DFT results

* KPt2Te3 [R-3m, rhombohedral]: r2SCAN+rVV10 electron occupation of the 3p subshell per potassium atom 6.0, centroid of the occupied K 3p PDOS (E_VBM = 0) -14.36 eV, electron occupation of the 5d subshell per platinum atom 9.0, centroid of the occupied Pt 5d PDOS (E_VBM = 0) -3.10 eV, electron occupation of the 5s subshell per tellurium atom 1.8, centroid of the occupied Te 5s PDOS (E_VBM = 0) -11.51 eV